A neutral Sb-on-Na antisite in NaMnSb [P4/nmm] (24-atom cell) was studied in GGA-PBEsol, where its M_tot per cell equals 0.001 μB and its largest atomic spin magnetic moment equals 3.540 μB.
Within GGA-PBE, a (110) slab of pyrite-type PdSe2 (9.0 Å thick film) (remark: doubtful: it includes the strain energy of another functional's geometry) is found to have a γ_surf of 0.46 J m⁻².
Within GGA-PBE, a (110) slab of CoCuAl intermetallic [F-43m] (3.9 Å thick film) is found to have a mean nearest-neighbour distance of 2.390 Å, a distance between the top and bottom atomic planes of the slab of 2.698 Å and a smallest interatomic separation of 2.367 Å.
Within PBE+D3(BJ), an atomically thin sheet of ordered Hf0.5Zr0.5S1.5Se0.5 [Pm] (1 ML) is found to have a conduction band minimum below the vacuum level of 5.17 eV.
Within MACE-MPA-0 (machine-learned potential), RhNiAl2 intermetallic [P4/mmm] is found to have a volume per atom of 12.8 A^3/atom.
A (100) slab of Fe2BaP2O8 [P-1] (12.1 Å thick film) was studied in GGA-PBE, where its magnetic moment per atom equals 0.62 μ_B/atom.
Within WC, Al3As2P [Cc] (remark: doubtful) is found to have a CBM effective mass of 0.31 m_e.
Within GGA-PBE, SnSiGe2 [P3m1] is found to have a lattice constant a of 4.155 Å and a unit cell dimension c of 6.883 Å.
Within MACE-MPA-0 (machine-learned potential), a neutral vacancy on the antimony sublattice (site 2 of 2) in ordered Al0.5Ga0.5As0.5Sb0.5 [Pm] (supercell size: 32 atoms, reference: pure elements) is found to have a defect formation enthalpy ΔH_f of 2.07 eV.
Within DFT-LDA, an atomically thin sheet of ordered HfTe1.5S1.5 [Pm] (2 monolayers) (remark: doubtful) is found to have a near-Fermi-level density of states (DOS, window half-width ≈ 0.2 eV) of 0.166 states/eV per atom.
Sc substituting for Ta (15-fold site) in Ti3Ta2Si3 [Ama2] (25% Sc) was studied in r²SCAN, where its lattice constant a equals 5.208 Å, its lattice parameter b equals 7.561 Å, its unit cell dimension c equals 12.97 Å, its mean dopant–neighbour distance over the 15 closest atoms equals 3.058 Å and its atomic volume change ΔΩ/Ω_0 equals 2.083 %.
Within PBE+D3(BJ), an iodine-on-selenium substitution in ordered InSe0.5S0.5 [R3m] (1 out of 7) is found to have a substitution energy of 0.98 eV.
tantalum niobium oxide (TaNbO5) [Pm] was studied in GGA-PBEsol, where its lattice constant a equals 3.832 Å, its lattice parameter b equals 3.847 Å, its unit cell dimension c equals 6.763 Å, its crystal density equals 6.128 g/cm^3, its mean nearest-neighbour distance equals 1.920 Å and its average distance from Ta to its 6 nearest neighbors equals 1.979 Å.
Within DFT-LDA, Ba3CaZn2N4 [Amm2] is found to have a harmonic mean of the directional hole effective masses of 0.660 m_e.
A (0001) slab of rh-In2O3 (7.4 Å thick film) was studied in PBE+rVV10L (remark: doubtful: it includes the strain energy of another functional's geometry), where its γ_surf equals 1.19 J m⁻².
The (010) surface of In3P2Sb [Imm2] (6.5 Å film) was studied in AM05, where its electron work function equals 4.46 eV.
Within rVV10, an antimony-on-tellurium substitution (site 3 of 4) in ordered W0.5Mo0.5Te2 [P-3m1] (1 out of 24) is found to have a substitution energy of 1.03 eV.
Within GGA-PBEsol, an antimony-on-silicon substitution (site 3 of 4) in SiC [Cm] (1 out of 16) is found to have a M_tot per cell of 0.999 μB and a largest atomic spin magnetic moment of 0.135 μB.
A (010) slab of vanadium titanium silicide (VTiSi2) [Cmmm] (6.3 Å thick film) was studied in DFT-LDA, where its near-Fermi-level density of states (DOS, window half-width ≈ 0.2 eV) equals 0.812 states/eV per atom, its spin polarization near E_F equals -8.86 % and its largest atomic spin magnetic moment equals 0.811 μB.
A zirconium-on-lutetium substitution in LuYSe2F2 [R-3m] (1 out of 4) was studied in PBEsol0 (remark: doubtful), where its M_tot per cell equals 0.250 μB and its largest atomic spin magnetic moment equals 0.127 μB.
Within GGA-PBE, a (11-20) slab of Pb2CGe [R3m] (8.2 Å thick film) (remark: doubtful: the cells may differ in a second way, such as a distortion that only some of them made, so their differences needn't come from the stated change) is found to have an electron work function of 3.78 eV.
Within PBE+D3, a neutral interstitial oxygen atom in indium telluride (InTe) [P6_3/mmc] (supercell size: 32 atoms, chemical potential limit: Te-rich) (remark: doubtful: it includes the strain energy of another functional's geometry) is found to have a defect formation enthalpy ΔH_f of -0.54 eV.
Within r2SCANh, ordered Si0.5Ge0.5O2 [P6_3] is found to have a theoretical band gap of 5.62 eV.
ε-MoO3 was studied in r²SCAN (remark: doubtful: it includes the strain energy of another functional's geometry), where its formation energy per atom equals -2.09 eV/atom. Experimentally, MoO3 (orthorhombic MoO3 type, Pnma) has a formation enthalpy of -180.3 kcal/mol, or -1.955 eV/atom (298 K).